Calculated properties

With hybrid DFT (HSE06), we obtain for Ca on Al's site next to Zr on Al's site in wurtzite AlN in P63mc (charge -1, spin 1/2, about Cs symmetry, nucleus: Al with 4 N at 1.84 to 1.90 Å, 3.21 Å from the atom with the most spin, mean of 2 alike) (remark: the isotropic part lacks core polarization) a principal ²⁷Al hyperfine value (smallest in size) of 33.3 MHz, a principal ²⁷Al hyperfine value (middle in size) of 33.7 MHz and a principal ²⁷Al hyperfine value (largest in size) of 39.4 MHz.
With hybrid DFT (HSE06), we obtain for the C-Ga pair (C_O–Ga_Al) in α-aluminium oxide (charge +1, spin 1/2, about C1 symmetry, nucleus: Al with 5 O at 1.87 to 2.01 Å and 1 C at 1.94 Å, 1.94 Å from the atom with the most spin) (remark: this charge is never the stable one; the isotropic part lacks core polarization) a principal ²⁷Al hyperfine value (smallest in size) of -30.5 MHz, a principal ²⁷Al hyperfine value (middle in size) of -32.5 MHz and a principal ²⁷Al hyperfine value (largest in size) of -33.5 MHz.
Calculations on the Al-F pair (Al_Ti–F_O) in rutile (titania) (charge -1, spin 1/2, about C1 symmetry, nucleus: Al with 5 O at 1.87 to 1.95 Å and 1 F at 1.91 Å, part of the defect, 3.48 Å from the atom with the most spin) with hybrid DFT (HSE06) (remark: the isotropic part lacks core polarization) yield a principal ²⁷Al hyperfine value (smallest in size) of -0.23 MHz, a principal ²⁷Al hyperfine value (middle in size) of -0.28 MHz and a principal ²⁷Al hyperfine value (largest in size) of 0.82 MHz.